{"compound": "ZnTaO3F", "space_group": "P-1", "system": "Co on Zn's site, in the growth that favours it most", "method": "r²SCAN with HSE06 band edges", "remark": "further charges may be stable", "defect formation energy at the valence band maximum (q = +3) [eV]": -3.34, "defect formation energy at the valence band maximum (q = +2) [eV]": -2.74, "defect formation energy at the valence band maximum (q = +1) [eV]": -1.99, "defect formation energy at the valence band maximum (q = 0) [eV]": 0.25, "defect formation energy at the valence band maximum (q = -1) [eV]": 5.06, "defect formation energy at the valence band maximum (q = -2) [eV]": 10.66}
{"compound": "YBiO3", "space_group": "Pnma", "system": "interstitial Bi", "method": "DD-RSH-CAM", "remark": "further charges may be stable", "(+5/+3) transition level above the valence band [eV]": 0.81, "(+5/+3) transition level below the conduction band [eV]": 3.72, "(+3/+1) transition level above the valence band [eV]": 1.96, "(+3/+1) transition level below the conduction band [eV]": 2.57, "(+1/-3) transition level above the valence band [eV]": 2.72, "(+1/-3) transition level below the conduction band [eV]": 1.81}
{"compound": "SrSeO3", "space_group": "#11", "system": "Er replacing Sr (Er_{Sr}), at the chemical potential limit most favorable to the defect", "method": "r²SCAN with HSE06 band edges", "defect formation energy at the valence band maximum (q = +1) [eV]": -1.50, "defect formation energy at the valence band maximum (q = 0) [eV]": 1.95, "defect formation energy at the valence band maximum (q = -1) [eV]": 5.72}
{"compound": "MgAgO2", "space_group": "#65", "system": "(1 3 0) facet, terminated by a half layer of AgMg over O", "method": "r²SCAN", "Δz of surface Mg (positive away from the slab center) [angstrom]": -0.67, "Δz of surface Ag (positive away from the slab center) [angstrom]": -0.35}
{"compound": "monoclinic HfO2", "space_group": "P21/c", "system": "In on Hf's site next to interstitial F", "method": "r²SCAN", "remark": "In_Hf–F_i(0) can rearrange into a lower defect; the host may rearrange around In_Hf–F_i(0); In_Hf–F_i can rearrange into a lower defect; the host may rearrange around F_i(0); F_i can rearrange into a lower defect", "binding energy E_b (In_{Hf}^× + F_{i}^× -> (In_{Hf}–F_{i})^×, energy released on pairing) [eV]": 1.24}
{"compound": "Ca4Ta2O9", "space_group": "P21/c", "system": "Ti on Ta's site, site 4e at 0.33 0.51 0.16", "method": "r²SCAN with HSE06 band edges", "(+2/+1) double donor level above the valence band [eV]": 0.92, "(+2/+1) double donor level below the conduction band [eV]": 4.66, "(+1/-1) transition level above the valence band [eV]": 1.29, "(+1/-1) transition level below the conduction band [eV]": 4.29, "(-1/-2) double acceptor level above the valence band [eV]": 5.32, "(-1/-2) double acceptor level below the conduction band [eV]": 0.26}
{"compound": "L12 Rh3Ta", "space_group": "#221", "system": "(1 1 0) facet, terminated by a half layer of Rh over TaRh", "method": "r²SCAN", "Δz of surface Rh (positive away from the slab center) [angstrom]": -0.14}
{"compound": "low-temperature Ag7PS6 argyrodite", "system": "(1 1 1) facet, terminated by 3 S over 6 Ag, 3 Ag, 3 Ag (out of Ag3S) and 4 S, from the bulk band edges", "method": "HSE06", "VBM depth below vacuum [eV]": 5.95}
{"compound": "zircon-type VLaO4", "system": "vanadium interstitial, at the chemical potential limit most favorable to the defect", "method": "r²SCAN with HSE06 band edges", "defect formation energy at the valence band maximum (q = +5) [eV]": -9.34, "defect formation energy at the valence band maximum (q = +4) [eV]": -8.93, "defect formation energy at the valence band maximum (q = +3) [eV]": -7.07, "defect formation energy at the valence band maximum (q = +2) [eV]": -5.40, "defect formation energy at the valence band maximum (q = 0) [eV]": 1.97}
{"compound": "La3Ta2N5Se2", "space_group": "I4/mmm", "system": "(110) surface, ending in half a plane of N over La3Ta2NSe2, from the bulk band edges", "method": "HSE06", "conduction band minimum below the vacuum level [eV]": 4.36}
{"compound": "24R-SiC", "system": "B replacing C (B_{C}), Wyckoff position 3a (0, 0, 0.24)", "method": "r²SCAN with HSE06 band edges", "number of unpaired electrons (q = +1)": 0.00, "number of unpaired electrons (q = 0)": 1, "number of unpaired electrons (q = -1)": 0.00}
{"compound": "cubic TiRb2F6", "system": "(1 1 0) facet, terminated by 2 F over Rb2TiF2", "method": "r²SCAN", "Δz of surface F (positive away from the slab center) [angstrom]": -0.09}
{"compound": "Ga4CdSb4Se", "space_group": "#160", "system": "Se antisite on the Sb site (Se_{Sb}), Wyckoff position 3a (0, 0, 0.95)", "method": "r²SCAN+rVV10 with HSE06 band edges", "(+1/0) donor level above the valence band [eV]": 0.79, "(+1/0) donor level below the conduction band [eV]": 0.01}
{"compound": "ordered AgInTe1.5S0.5", "space_group": "#5", "system": "S vacancy (V_{S})", "method": "r²SCAN+rVV10 with HSE06 band edges", "(0/-1) acceptor level above the valence band [eV]": 1.01, "(0/-1) acceptor level below the conduction band [eV]": 0.05}
{"compound": "DyTb2Cs3S6", "space_group": "#12", "system": "vanadium replacing Dy, at the chemical potential limit most favorable to the defect", "method": "r²SCAN+rVV10 with HSE06 band edges", "defect formation energy at mid-gap [eV]": 1.10}
{"compound": "Sn0.5Pt0.5O2", "space_group": "#136", "system": "random-alloy phase", "method": "r²SCAN", "remark": "The cell didn't keep the structure that is given, since the atoms of one kind of site moved 0.13 Å together, so its values are those of a distorted form", "ΔE_mix [meV/atom]": -0.3, "ΔH_mix/[x(1 − x)] [eV per shared site]": -0.004, "total spin moment per atom [μB per atom]": 0.00, "density ρ [g/cm³]": 9.13, "(V − V_Vegard)/V_Vegard [%]": -0.2}